Simulation summary

chalcopyrite silver aluminum ditelluride was studied in r2SCAN+rVV10, where its CBM effective mass equals 0.15 m0.
Within r2SCAN+rVV10, Na3Ba3Bi2As in P-62m is found to have a CBM effective mass of 0.19 m0.
silver(I) hexafluoroarsenate in R-3 was studied in DFT (r2SCAN), where its CBM effective mass equals 0.64 m0.
ytterbium tribromide in C2/m was studied in r2SCAN+rVV10, where its CBM effective mass equals 10.00 m0.
C5H6BrClN4 in C2/c was studied in r2SCAN+rVV10, where its CBM effective mass equals 17.00 m0.
LiCa7Ge3H3 in Pnma was studied in DFT (r2SCAN), where its CBM effective mass equals 0.80 m0.
Within DFT (r2SCAN), BaSrHfZrO6 in P21 is found to have a CBM effective mass of 0.62 m0.
Zn2Mn(PO4)2 in P-1 was studied in r2SCAN+U, where its CBM effective mass equals 0.45 m0.
Ba(O2)5 in P4/mcc was studied in r2SCAN+rVV10, where its CBM effective mass equals 3.30 m0.
Within r2SCAN+U, ordered Sr2FeW0.5Mo0.5O6 in P-1 is found to have a CBM effective mass of 1.70 m0.
Within DFT (r2SCAN), Ag2AlTi2S6 in C2/m is found to have a CBM effective mass of 1.20 m0.
Within r2SCAN+U, MnP3O9 in Cc is found to have a CBM effective mass of 38.00 m0.
GdIrI6 in C2 was studied in r2SCAN+rVV10, where its CBM effective mass equals 1.90 m0.
CsCd5Cl11 in C2/m was studied in r2SCAN+rVV10, where its CBM effective mass equals 0.44 m0.
Within DFT (r2SCAN), Li2BaV2O7 in R32 is found to have a CBM effective mass of 4.20 m0.
Y4(Te4O10)(SO4)4 in P-1 was studied in DFT (r2SCAN), where its CBM effective mass equals 1.30 m0.